Computed values

Al1 Ga1 N3 Y1 [P1]; revPBE (remark: doubtful: it includes the strain energy of another functional's geometry); energy per atom referenced to the Cc atomic arrangement: 2.708 meV atom⁻¹
ordered Mg$_{0.25}$Zn$_{0.75}$O [Pc]; HSE (remark: doubtful: it includes the strain energy of another functional's geometry); energy per atom referenced to the Cc atomic arrangement: -0.168 meV atom⁻¹